crystal & system & method & remark & result \\
\hline
α-cristobalite SiO2(101) with 4.9 single silanols per nm² & N atom (in C16H41HfN4; bonded to 2 C and Hf; N-C 1.45 to 1.46 Å, N-Hf 2.03 Å; one of 2 alike) of reacted Hf(NEt2)4 (turned into C16H41HfN4 (with H from the slab, on O)), coverage 0.61 per nm² & HSE06 ΔSCF on r2SCAN+rVV10 geometries & its lab check passed, but had no case like this; other products may be lower & N 1s XPS binding energy referred to the vacuum level of the surface before adsorption and calibrated to a single measured peak 402.42 eV \\
(0001) surface of β-Si₃N₄ with NH₂ and NH coverages of 6.0 and 6.0 nm⁻² & surface N atom (bonded to H and Si, and to Ta of the adsorbate; donating an H bond to N; 0.1 Å above the adsorbate-free surface's top heavy atom) beside the adsorbed product of the step N-H* + Ta(NMe2)5 → N-Ta(NMe2)4* + HNMe2, coverage 0.67 per nm² & r2SCAN ΔSCF on r2SCAN+rVV10 geometries & its lab check passed, but had no case like this; the product may have lower forms & N 1s XPS binding energy referred to the vacuum level of the surface before adsorption and calibrated to a single measured peak 401.06 eV; XPS chemical shift of N 1s from the substrate component 0.64 eV; N 1s BE shift from the substrate line (initial-state part only) 0.79 eV; ΔBE_final(N 1s) vs. substrate peak -0.15 eV \\